{"compound": "TaGa2Co", "space_group": "F222", "method": "DFT-r2SCAN", "remark": "doubtful: the cell and its end members may not have kept one structure", "mixing energy relative to TaCo3 and TaGa3 in the I4/mmm structure [meV per atom]": 127.0}